First-principles data

oxygen vacancy near the interface of silicon (110) with SiO2, 2-coordinated site (all Si) in amorphous SiO2, 2.6 Å away from interface 2 by HSE06 (remark: one site in one model; a metastable level; the carrier is trapped on other atoms nearby; its rebonding leaves an atom further out short of a bond; this method missed its lab check) => transition level above valence band of Si (+2/+1) 0.20 eV, transition level below conduction band of Si (+2/+1) 0.92 eV, transition level above valence band of amorphous SiO2 (+2/+1) 3.80 eV, transition level below conduction band of amorphous SiO2 (+2/+1) 3.67 eV
V_O near an interface of the Al-doped HfO2/SiO2/Si(001) stack, 0.5 Å into the amorphous SiO2 from interface 2, the first interface of SiO2 with HfO2 by r2SCAN (remark: one site in one model; one charge is only metastable; includes a wider rearrangement of the stack; the same calculation in HSE06 missed its lab check) => transition level above valence band of Si (+1/0) -2.20 eV
interstitial H atom near the interface of a Si3N4 layer on Si(111), site in a-Si3N4 at 0.1 Å from interface no. 2, bound to 1 N in the +1 state and to 1 Si in the -1 state by HISS (remark: one site in one model; the same calculation in HSE06 missed its lab check) => transition level above valence band of Si (+1/0) 0.68 eV, transition level above valence band of Si (0/-1) 1.01 eV
interstitial H near the interfaces of the ZrO2/SiO2/Si(001) structure, 0.3 Å into amorphous SiO2 from interface 4 (lower Si(001)/SiO2 interface), bonded to 1 O at charge +1 and to 1 Si at charge -1 by TASK (remark: one site in one model; its depth differs with its charge; the same calculation in HSE06 missed its lab check) => transition level above valence band of Si (+1/-1) 0.20 eV
regular Si-Si bond with an added Cl atom near the Si4O5N2/Si(001) interface, d_int = 1.0 Å (in Si, from interface #1) by HISS (remark: one site in one model; a metastable level in HSE06; the defect moves or rebonds away from this site; its rebonding leaves an atom further out short of a bond; the same calculation in HSE06 missed its lab check) => transition level above valence band of Si (+1/0) 1.22 eV
oxygen vacancy near the interface of silicon (001) with Si2N2O, 2-coordinated site (all Si) in amorphous Si2N2O, 0.3 Å away from interface 1 by HSE06 (remark: one site in one model; a metastable level; includes a wider rearrangement of the stack; the carrier is trapped on other atoms nearby; this method missed its lab check) => transition level above valence band of Si (+1/0) 0.02 eV, transition level below conduction band of Si (+1/0) 1.11 eV, transition level above valence band of amorphous Si2N2O (+1/0) 1.53 eV, transition level below conduction band of amorphous Si2N2O (+1/0) 3.48 eV